Computed values

Q: What does PBEsol give for the Ga₂AlAs₂Sb(100) surface in Imm2, orthorhombic (8.4 Å thick film)?
A: The electron affinity is 4.15 eV.

Q: What does PBE give for a (112̄0) slab of caesium hexafluoroantimonate (CsSbF₆) in R3̄, rhombohedral (12.2 Å thick film)?
A: The electron affinity is 4.45 eV.

Task: estimate the PBE0@PBE result for the 2H-aluminium nitride(101̄0) surface (5.4 Å thick film).
Answer: electron affinity 2.47 eV
Measurements on AlN (wurtzite, P63mc) find an electron affinity of 1.9 eV (298 K).

Task: estimate the r2SCAN+D3(BJ) result for a 2D sheet of HfSSe in C2/m, monoclinic (5-layer-thick film).
Answer: electron affinity 5.14 eV